First-principles data

A sheet of Mo2SSe3 in P21/m (2 layers) was studied in GLLB-SC (remark: doubtful), where its me* equals 1.10 m_0.
Within r²SCAN, wurtzite tin carbide is found to have a computed lowest direct bandgap of 1.236 eV.